DFT results

formula; symmetry; functional; result; experimental value
NiRh2Te4; Fd-3m; DFT (PBE); "mass per unit volume 7.90 g/cm^3; energy relative to competing phases -6 meV atom⁻¹; E_coh per atom 4.06 eV per atom; DOS at the Fermi level 0.33 per eV per atom"; -
MnNi2Zn2; R-3m; r2SCAN meta-GGA; ΔHf -0.22 eV per atom; -
K2Ag2HfS4; C222; r2SCAN+rVV10; "mass per unit volume 4.31 g/cm^3; E_coh per atom 4.18 eV per atom"; -
URhGe2; Immm; r2SCAN meta-GGA; "mass per unit volume 10.51 g/cm^3; energy relative to competing phases -42 meV atom⁻¹; E_coh per atom 5.30 eV per atom; DOS at the Fermi level 0.69 per eV per atom"; -
La2Pt2GeSi5; P4mm; DFT (PBEsol); ΔHf -0.89 eV per atom; -
ScPt2Al; Cmcm; DFT (PBE); magnetization M 0.00 μB per atom; -
Na2ThSnS4; P2/m; r2SCAN meta-GGA; volume per atom 24.6 Å3/atom; -
α-molybdenum trioxide; Pnma; r2SCAN meta-GGA; electronic contribution to the dielectric constant from r2SCAN 4.85; electronic permittivity = 5.31